Calculated properties

Formula	Symmetry	Method	Remark	Surface energy σ [J/m^2]
stannite CuZn₂InS₄(001) surface	-	r2SCAN+rVV10	-	0.89
LiCa₄Ga(100) surface	#216	r²SCAN	-	0.59
LiMgPdAl(111) surface	#216	r²SCAN	-	1.01
La₄Si₃(211) surface	#220	GGA-PBEsol	-	1.06
KZnScS₃(130) surface	#63	r²SCAN	-	0.39
Cs₂PbO₂(010) surface	#2	r2SCAN+rVV10	-	0.29
Sr₂₄Hf₆O₃₅Te(210) surface	#1	r²SCAN	-	0.75
SrMg₈Hg₃Se₁₂(101̄) surface	#1	r²SCAN	-	0.38
Na₂PO₃(111̄) surface	#12	r²SCAN	-	0.40
NiV₂O₆(111) surface	#136	r2SCAN+U+rVV10	perhaps lowered by a distortion	0.77
TiTaAlC(011̄1) surface	#164	r²SCAN	-	2.45
Ba₆Ga₇O₁₆(110) surface	#220	r²SCAN	-	0.69